An S atom (in F3S; bonded to 3 F, and to O of the surface) of reacted SF6 (split into F3S (on O) and 3 × F (on Mo)) on 0.5 ML O(3-fold hollow)/Mo(110)-(2×1) (adsorbate coverage of 0.89 per nm²) was studied in r2SCAN ΔSCF on r2SCAN+rVV10 geometries (remark: its lab check passed, but had no case like this; other products may be lower), where its core-level S 2p3/2 binding energy (from the Fermi level, calibrated to one measured line) equals 168.21 eV.